| Crystal | Symmetry | System | Functional | Remark | Net moment [μB/atom] |
|---|---|---|---|---|---|
| monoclinic MnFe6 | C2/m, no. 12 | (100) surface, 13.3 Å thin film | PBEsol | - | 2.19 |
| monoclinic NiFe | C2, no. 5 | (100) surface, 6.0 Å thin film | PBEsol | - | 1.72 |
| tetragonal Sr4MoWCr2O12 | I4/mmm, no. 139 | - | LDA | not the ground state | 0.20 |
| monoclinic FeC2N2S2 | C2/m, no. 12 | - | rev-vdW-DF2 | - | 0.57 |